DFT results

compound	symmetry	system	theory	result
Fe2Ga3Al5	Cm	-	DFT (r2SCAN)	net spin moment 0.00 μB per atom
RuNF₂	P2₁/c	-	r²SCAN+rVV10	E_f -1.32 eV/atom
MnFeCoGe	F-43m	(331) surface	DFT (r2SCAN)	surface formation energy 1.93 J/m2
Ge₃C₃Sb₂	P3m1	-	r²SCAN+rVV10	density 6.34 g/cm³; energy relative to the most stable decomposition products 603 meV/atom; cohesive energy (E_coh) 4.51 eV/atom; D(E_F) 0.17 per eV per atom